Computed values

[PBE+U] hexagonal europium platinum boride EuPt₂B in P6₂22, hexagonal: magnetic moment = 1.76 μB per atom
[PBEsol+U] cubic perovskite KNiF3 in Pm-3m, +0.75% biaxial strain in the (001) plane (remark: not the ground state): magnetic moment = 0.40 μB per atom
[r2SCAN] ferberite (FeWO₄) in P2/c, monoclinic, uniaxially strained by +2% along [001]: magnetic moment = 0.67 μB per atom
[PBE] monoclinic vanadium tungsten sulfide VWS₄ in P2₁/c, monoclinic, at 5 GPa: magnetic moment = 0.50 μB per atom
[PBEsol] La2NiO4 in Fmmm, +2.4% biaxial strain in the (110) plane, other dimensions held: magnetic moment = 0.00 μB per atom
[LDA (VWN)] CdSmPd in P-62m: magnetic moment = 1.97 μB per atom
[PBEsol] bismuth titanium telluride Bi₃TiTe₆, two-dimensional structure: magnetic moment = 0.10 μB per atom
[LAK] orthorhombic ordered Ba₀.₅Sr₀.₅RuO₃ in Imm2, orthorhombic, uniaxially strained by +3% along [010]: magnetic moment = 0.40 μB per atom
[r2SCAN] rock salt MnSe (remark: not the ground state): magnetic moment = 2.47 μB per atom
[r2SCAN] orthorhombic potassium sodium manganese oxide K₂Na₄MnO₅ in Cmcm, orthorhombic: magnetic moment = 0.25 μB per atom
[WC] hexagonal cesium copper bromide CsCuBr₃ in P6₃/mmc, hexagonal: magnetic moment = 0.10 μB per atom
[PBEsol] orthorhombic intermetallic Fe₄Co₂PtNi in Amm2, orthorhombic: magnetic moment = 1.89 μB per atom
[PBE] trigonal intermetallic Co₃Fe in P3̄m1, trigonal: magnetic moment = 1.82 μB per atom
[PBEsol] Heusler MnNi₂Sn, uniaxially strained by -2% along [110]: magnetic moment = 0.98 μB per atom; vs experimental value: unstrained MnNi2Sn (Fm-3m): saturation moment per atom 1.02 μB
[HSE06] orthorhombic chromium niobium sulfide CrNbS₄ in Cmmm, orthorhombic, ferromagnetic order: magnetic moment = 0.48 μB per atom
[revPBE] L12 Pt3Fe in Pm-3m (remark: not the ground state): magnetic moment = 1.09 μB per atom; vs experimental value: Pt3Fe (disordered, Fm-3m): saturation moment per atom 1 μB (disordered by plastic deformation, 24.9 at.% Fe)
[WC] NiZnTi2O6 in R3, -2% uniaxial strain along [1-100]: magnetic moment = 0.20 μB per atom
[r2SCAN] trigonal sodium copper iron fluoride NaCuFeF₆ in P321, trigonal: magnetic moment = 0.44 μB per atom
[PBE] hexagonal close-packed Tm: magnetic moment = 1.15 μB per atom; vs experimental value: saturation moment per atom 7.14 μB
[PBE] trigonal manganese niobium arsenide MnNbAs₂ in P3̄m1, trigonal, -1% (0001) biaxial strain (remark: doubtful: it relaxed to a cell whose proportions differ from the given one's by over 8%): magnetic moment = 0.85 μB per atom
[PBEsol] TiVFe2 in P4/mmm, +3.6% uniaxial strain along [001], other dimensions held: magnetic moment = 0.19 μB per atom
[r2SCAN] tetragonal Ca₂Co₂SiO₇ in P4̄2₁m, tetragonal: magnetic moment = 0.00 μB per atom
[PBE] orthorhombic vanadium tungsten oxide VWO₅ in Pmm2, orthorhombic, +3% (001) biaxial strain: magnetic moment = 0.09 μB per atom
[r2SCAN] PbNi3Ti4O12 in Im-3: magnetic moment = 0.30 μB per atom